Calculated properties

| compound | system | theory | remark | result |
|---|---|---|---|---|
| Cl/m-ZrO2(001) (bare surface) | adsorbate loading of 0.93 per nm² | rev-vdW-DF2//r2SCAN+rVV10 | not checked against measurements; the surface is metastable, as it has a lower form; a bond of the surface opens | adsorption energy (negative if bound) -1.99 eV; adsorption energy (against half a free Cl2 molecule) -0.58 eV |
| MoOBr3 adsorbed on Si-terminated hexagonal MoSi2(10-11) | - | r2SCAN+rVV10//rev-vdW-DF2 | the same calculation in rev-vdW-DF2 missed its lab check; the surface itself rearranges; some starts fell apart, so it may be short-lived | adsorption energy (negative if bound) -3.63 eV; formation energy (against Mo(s), HBr(g), H2O(g) and H2(g)) -4.39 eV |
| Mo(110) with adsorbed cyclo-C(CH3)CH2CH2CHCHCH | - | r2SCAN+rVV10//rev-vdW-DF2 | the same calculation in rev-vdW-DF2 missed its lab check | adsorption energy (negative if bound) -2.94 eV; formation energy (against CH4(g) and H2(g)) 4.97 eV |
| Ta(N(CH3)2)5 adsorbed on Al-terminated Al3Ta(110) | - | RPBE//rev-vdW-DF2 | the same calculation in rev-vdW-DF2 missed its lab check | adsorption energy (negative if bound) 0.44 eV; formation energy (against Ta(s), CH4(g), NH3(g) and H2(g)) 11.87 eV |
| (benzene)(1,3-cyclohexadiene)ruthenium adsorbed on bare Co(0001) | coverage 1.19 per nm², intact | r2SCAN+rVV10 | this method missed its lab check; partly dissociated, with a bond stretched by over 18% | adsorption energy (negative if bound) -1.35 eV |
| CH3CH(CH3)CH(CH3)CH3 adsorbed on Ru(10-15) | - | rev-vdW-DF2 | this method missed its lab check | adsorption energy (negative if bound) -0.91 eV; formation energy (against CH4(g) and H2(g)) 2.26 eV |
| Ru(dmbd)(CO)3 adsorbed on Al-terminated RuAl(100) | dmbd: 2,3-dimethylbutadiene | optB88-vdW//rev-vdW-DF2 | the same calculation in rev-vdW-DF2 missed its lab check | adsorption energy (negative if bound) -1.44 eV; formation energy (against Ru(s), CH4(g), H2O(g) and H2(g)) 9.43 eV |
| SiClI3 adsorbed on the Si-terminated TiSi(210) surface (b < c < a) | - | r2SCAN+rVV10//rev-vdW-DF2 | the same calculation in rev-vdW-DF2 missed its lab check; an adsorbate has partly split; some starts fell apart, so it may be short-lived | adsorption energy (negative if bound) -2.14 eV; formation energy (against HCl(g), SiH4(g), HI(g) and H2(g)) -5.00 eV |
| SiCl4/AlN(10-10)-(OH,H) with one OH on every top Al and one H on every top N | undissociated, 1.08 molecules/nm² | RPBE-D3//r2SCAN+rVV10 | not checked against measurements; the surface is metastable, as it has a lower form; at best metastable, as a reacted form is lower in r2SCAN+rVV10 | adsorption energy (negative if bound) -0.22 eV |
| HMe-amd adsorbed on Al/Rh-terminated RhAl(110) | HMe-amd: N,N'-dimethylacetamidine | r2SCAN+rVV10//rev-vdW-DF2 | the same calculation in rev-vdW-DF2 missed its lab check | adsorption energy (negative if bound) -1.56 eV; formation energy (against CH4(g), NH3(g) and H2(g)) 3.59 eV |
| Mo(CO)6 on hydroxylated anatase TiO2(001) with 4.7 terminal OH per nm² | undissociated, 0.78 molecules/nm² | r2SCAN+rVV10 | not checked against measurements; the real surface's reconstruction is left out | adsorption energy (negative if bound) -0.58 eV |
| AlMe3 adsorbed on GaAs(110), with one OH on each top Ga and one H on each top As | undissociated, 0.74 molecules/nm² | RPBE-D3//r2SCAN+rVV10 | not checked against measurements; counts from the monomer, though the vapour can be largely dimers; the surface is metastable, as it has a lower form; at best metastable, as a reacted form is lower in r2SCAN+rVV10 | adsorption energy (negative if bound) -1.34 eV |